Calculated properties

Q: What does r2SCAN give for the (100) facet of CaCs₂Cl₂I₂ (#139) (13.5 Å film)?
A: The electron affinity is 1.06 eV.

Q: What does r2SCAN give for a neutral H interstitial in CaLaN4 (C2) (24-atom cell, from the pure elements)?
A: The defect formation energy is 0.66 eV.